Computed values

Task: estimate the MACE-MPA-0 (machine-learned potential) result for Sc$_7$WSi$_{16}$ (Cc) (two solute atoms far from each other).
Answer: binding energy E$_b$ of the defect pair (negative for attraction) 0.056 eV

Q: What does r2SCAN give for Co substituting for Ni in SrNiCuZn (R3m) (1 in 8)?
A: The energy of substitution is 1.02 eV.

Q: What does r²SCAN+SOC give for the (110) surface of TiPdAu (I4mm) (film thickness 9.4 Å)?
A: The computed band gap is 0.00 eV.

Q: What does PBEsol give for CuAu$_3$In$_5$Sn$_3$ (Cm)?
A: The mean atomic volume is 23.1 Å3/atom.

Task: estimate the mTASK result for Ti$_2$CuPtAl$_4$ (P4/mmm) (remark: doubtful: the average over energy may be far from the value at the Fermi level itself, and can even change the other way).
Answer: near-Fermi-level density of states (DOS, window half-width ≈ 0.4 eV) 0.369 states/eV per atom

Task: estimate the r2SCAN result for Co$_5$Si (P4/mmm).
Answer: net magnetization 1.27 Bohr magnetons per atom

Task: estimate the AM05 result for the (10-10) surface of BaLa$_2$Co (P-3m1) (film thickness 10.5 Å).
Answer: near-Fermi-level density of states (DOS, window half-width ≈ 0.2 eV) 1.004 states/eV per atom

Q: What does MACE-MPA-0 (machine-learned potential) give for a neutral missing arsenic atom (site 2 of 6) in InAl$_7$As$_8$ (Pmm2) (pure-element reservoirs, 32-atom supercell)?
A: The formation energy E$_f$ is 3.67 eV.

Q: What does r2SCAN give for a substitutional gold impurity at the palladium site (site 3 of 4) in HfPd$_9$Zn$_2$ (P4/mmm) (1 out of 18)?
A: The near-Fermi-level density of states (DOS, window half-width ≈ 0.4 eV) is 0.701 states/eV per atom.

Q: What does SOGGA give for Pt$_2$Au$_4$GaSn$_5$ (P1) (two solute atoms far from each other)?
A: The near-Fermi-level density of states (DOS, window half-width ≈ 0.4 eV) is 0.392 states/eV per atom.

Q: What does PBEsol give for Ti$_7$PtAg$_4$ (C2/m)?
A: The near-Fermi-level density of states (DOS, window half-width ≈ 0.4 eV) is 1.220 states/eV per atom, the spin polarization near E$_F$ is 3.94 % and the maximum spin magnetic moment on a single atom is 0.618 μB.

Q: What does HSE06 give for the neutral oxygen interstitial in Ga$_7$AlN$_6$P$_2$ (Pm) (32 atoms/cell)?
A: The computed energy gap between occupied and unoccupied states is 0.695 eV.

Q: What does PBEsol give for the (100) surface of Ba$_2$HgSb$_2$ (Cmc2$_1$) (film thickness 4.9 Å)?
A: The E$_{surf}$ is 0.56 J m⁻².

Q: What does r²SCAN+SOC give for a neutral missing indium atom (next to 6 In and 8 Pd) in HfPd$_5$In$_4$ (P4/mmm) (pure-element reservoirs, 40-atom supercell) (remark: doubtful: it includes the strain energy of another functional's geometry)?
A: The formation energy E$_f$ is 1.58 eV.

Task: estimate the r2SCAN result for N substituting for O (site 1 of 2) in La3LuO6 (R-3) (1 in 24).
Answer: total spin magnetic moment of the cell 1 μB and maximum spin magnetic moment on a single atom 0.752 μB

Q: What does r²SCAN+D3(BJ) give for a neutral tellurium antisite on the titanium site in ZrTiTe$_4$ (P2/m) (24 atoms/cell)?
A: The mean outward displacement of first-shell atoms from the defect site is 0.169 angstrom and the largest atomic shift in the host crystal is 0.183 angstrom.

Task: estimate the PBEsol result for the (111) surface of Rh$_3$Sn (Pm-3m) (film thickness 9.0 Å).
Answer: WF 4.78 eV

Task: estimate the PBEsol result for Ag7AuGa2Sb (Cm).
Answer: mean atomic volume 17.2 Å3/atom

Q: What does r2SCAN give for the (001) surface of SrCu$_2$In$_5$ (C2/m) (film thickness 8.1 Å)?
A: The average nearest-neighbor distance is 2.702 angstrom, the film thickness measured between the outermost atomic centers is 6.735 angstrom and the minimum atomic pair distance r$_{min}$ is 2.600 angstrom.

Q: What does r2SCAN give for the (110) surface of K2NaZnF6 (Fm-3m) (5.9 Å film)?
A: The near-Fermi-level density of states (DOS, window half-width ≈ 0.2 eV) is 0.713 states/eV per atom.

Q: What does HISS give for the (0001) surface of Pt$_7$Pd$_2$ (P-31m) (film thickness 6.8 Å)?
A: The WF is 6.18 eV.

Q: What does r2SCAN give for a neutral missing palladium atom (site 3 of 4) in ScCr$_2$Pd$_9$ (P4/mmm) (48 atoms/cell) (remark: not the ground state)?
A: The mean outward displacement of first-shell atoms from the defect site is -0.047 angstrom and the largest atomic shift in the host crystal is 0.079 angstrom.

Q: What does r2SCAN give for a substitutional selenium impurity at the arsenic site in BeGeAs$_2$ (I-42d) (1 out of 20)?
A: The energy of substitution is 0.69 eV.

Q: What does r2SCAN give for the (010) surface of K$_2$BeO$_2$ (P2$_1$/c) (film thickness 11.5 Å)?
A: The EA is 1.00 eV.